First-principles data

DFT (PBEsol) predicts that SnY₂La (P4/mmm) (remark: doubtful) has a ⟨vF⟩ of 3.000 10⁵ m/s.

r2SCAN meta-GGA gives ScIn (P4/mmm) (remark: doubtful) a ⟨vF⟩ of 3.217 10⁵ m/s.

HSE06 hybrid DFT gives Cu₃Ba (R-3m) (remark: doubtful) a ⟨vF⟩ of 6.047 10⁵ m/s.

optB86b-vdW gives Zn₃Ag (I4/mmm) (on the lattice of PdZn3) (remark: doubtful) a ⟨vF⟩ of 10.91 10⁵ m/s.

v2-sregTM gives NiBa (P6₃/mmc) (remark: doubtful) a ⟨vF⟩ of 2.354 10⁵ m/s.

r2SCAN meta-GGA gives CaLuGaSi (Amm2) (on the lattice of CaLaGaSi) (remark: doubtful) a ⟨vF⟩ of 2.965 10⁵ m/s.

AM05 predicts that Ru2CuAl (P4/mmm) (remark: doubtful) has a ⟨vF⟩ of 3.880 10⁵ m/s.

HSE06 hybrid DFT predicts that GaIr₂Zr (P4/mmm) (remark: doubtful) has a ⟨vF⟩ of 7.459 10⁵ m/s.

v2-sregTM gives kotulskite (palladium monotelluride) (+2.4% uniaxial strain along [1-100], other dimensions held) (remark: doubtful) a ⟨vF⟩ of 5.498 10⁵ m/s.

r2SCAN meta-GGA gives PtNiCu₂ (P4/mmm) (on the lattice of Cu2NiCo) a ⟨vF⟩ of 3.087 10⁵ m/s and a largest single-site spin moment (m_max) of 0.000 μ_B.

r2SCAN meta-GGA predicts that GaMoTa₂ (P4/mmm) (remark: doubtful) has a ⟨vF⟩ of 3.905 10⁵ m/s.

HSE06 hybrid DFT predicts that Zn₂SbTe (P-6m2) (remark: doubtful) has a ⟨vF⟩ of 9.347 10⁵ m/s.

HSE06 hybrid DFT gives CdPt (P4/nmm) (remark: doubtful) a ⟨vF⟩ of 7.980 10⁵ m/s.

AM05 predicts that InRuZr₂ (P4/mmm) (remark: doubtful) has a ⟨vF⟩ of 2.682 10⁵ m/s.

GAM gives Ni₂TiLa (Amm2) (on the lattice of LaScNi2) a ⟨vF⟩ of 1.672 10⁵ m/s.

LDA (VWN) gives AgRuW₂ (Cmmm) (remark: doubtful) a ⟨vF⟩ of 4.546 10⁵ m/s.

r2SCAN meta-GGA gives GaCoBa₂ (R3m) (remark: doubtful) a ⟨vF⟩ of 1.936 10⁵ m/s.

r2SCAN meta-GGA predicts that GaLa₂Se (R-3m) (remark: doubtful) has a ⟨vF⟩ of 4.339 10⁵ m/s.

rSCAN predicts that LaRu (P63/mmc) has a ⟨vF⟩ of 6.277 10⁵ m/s.

mBEEF gives SnCuSb₂ (Cmmm) (remark: doubtful) a ⟨vF⟩ of 9.361 10⁵ m/s.

HSE06 hybrid DFT gives Al₂PdAg (Fm-3m) (remark: doubtful) a ⟨vF⟩ of 15.48 10⁵ m/s.

r²SCAN+SOC predicts that AlGa (P-6m2) (remark: doubtful) has a ⟨vF⟩ of 15.79 10⁵ m/s.

rSCAN predicts that CaCu (R-3m) (remark: doubtful) has a ⟨vF⟩ of 5.356 10⁵ m/s.

r²SCAN+rVV10 gives GaInTe₂ (P4/mmm) (at 6 GPa) (remark: doubtful) a ⟨vF⟩ of 8.432 10⁵ m/s.

DFT-LDA gives InAuNi₂ (P4/mmm) (remark: doubtful) a ⟨vF⟩ of 3.955 10⁵ m/s.

r²SCAN-L gives GaHf₂Ti (P4/mmm) (remark: doubtful) a ⟨vF⟩ of 2.435 10⁵ m/s.

vdW-DF-cx predicts that omega-phase titanium (-1.2% uniaxial strain along [1-100]) has a ⟨vF⟩ of 2.251 10⁵ m/s.

HSE06 hybrid DFT predicts that MoNi2Al (P4/mmm) (remark: doubtful) has a ⟨vF⟩ of 5.108 10⁵ m/s.

HSE06 hybrid DFT predicts that KAs (Cmcm) (remark: doubtful) has a ⟨vF⟩ of 4.943 10⁵ m/s.

rMS-RPBEl predicts that MoGeO₂ (R-3m) has a ⟨vF⟩ of 6.306 10⁵ m/s.

r²SCAN+SOC gives AlAu₃ (P4/mmm) (remark: doubtful) a ⟨vF⟩ of 10.95 10⁵ m/s.

HSE06+D3(BJ) predicts that Sr2GaAl (R3m) (remark: doubtful) has a ⟨vF⟩ of 3.301 10⁵ m/s.